amorphous Zr39Si27Ti21Co13; r²SCAN (remark: a learned potential made the glass); gravimetric density: 5.791 g/cm3; average coordination number: 12.1; bond length averaged over all bonds: 2.923 Å; formation energy: -0.464 eV atom⁻¹
glassy Ge0.19Sb0.36Te0.28S0.17; r²SCAN+rVV10 (remark: a learned potential made the glass); gravimetric density: 5.285 g/cm3; elastic modulus: 26.1 GPa; average coordination number: 2.80; bond length averaged over all bonds: 2.693 Å; formation energy: -0.0164 eV atom⁻¹
glassy lanthanum silicon hafnium oxynitride (Si/(La+Si+Hf) = 0.2, Hf/(La+Si+Hf) = 0.16, N/(N+O) = 0.5); r²SCAN with HSE06's shift (remark: a learned potential made the glass); calculated Tauc gap energy E_T: 3.26 eV; refractive index n at λ = 633 nm: 2.328
glassy In0.74W0.2Sn0.06O1.83; r²SCAN+rVV10 (remark: a learned potential made the glass); gravimetric density: 6.997 g/cm3; elastic modulus: 94.6 GPa; cation coordination number (mean): 5.62; bond length averaged over all bonds: 2.094 Å; formation energy: -1.92 eV atom⁻¹
amorphous Zn35Si29Sn22In14 oxide; r²SCAN with HSE06's shift (remark: a learned potential made the glass); refractive index n at λ = 633 nm: 1.859
glassy Ge0.06Sb0.06Se0.88; r²SCAN with HSE06's shift (remark: a learned potential made the glass; this method failed a lab check: Tauc gap, between like materials); calculated Tauc gap energy E_T: 1.37 eV
glassy Si0.71Ca0.29O1.71; r²SCAN+rVV10 (remark: a learned potential made the glass); gravimetric density: 2.577 g/cm3; elastic modulus: 64.0 GPa; cation coordination number (mean): 4.60; bond length averaged over all bonds: 1.927 Å; formation energy: -3.08 eV atom⁻¹
glassy Ge0.34Sb0.09Te0.36S0.21; r²SCAN with HSE06's shift (remark: a learned potential made the glass); refractive index n at λ = 1550 nm: 4.003
glassy zirconium hafnium aluminum silicon oxynitride (Hf/(Zr+Hf+Al+Si) = 0.16, Al/(Zr+Hf+Al+Si) = 0.12, Si/(Zr+Hf+Al+Si) = 0.08, N/(N+O) = 0.13); r²SCAN+rVV10 (remark: a learned potential made the glass); gravimetric density: 5.712 g/cm3; elastic modulus: 139 GPa; cation coordination number (mean): 5.94; bond length averaged over all bonds: 2.078 Å; formation energy: -3.28 eV atom⁻¹
glassy Sn0.76In0.24Ox; r²SCAN (remark: a learned potential made the glass); low-frequency dielectric constant: 16.3
amorphous Ta62Zr38 oxide; r²SCAN+rVV10 (remark: a learned potential made the glass); gravimetric density: 6.925 g/cm3; elastic modulus: 100 GPa; cation coordination number (mean): 5.99; bond length averaged over all bonds: 2.037 Å; formation energy: -3.24 eV atom⁻¹
glassy Si-H (12 at.% H, balance Si, mass density 2.144 g cm⁻³); r²SCAN with HSE06's shift (remark: a learned potential made the glass; this method failed a lab check: refractive index); refractive index n at λ = 633 nm: 3.931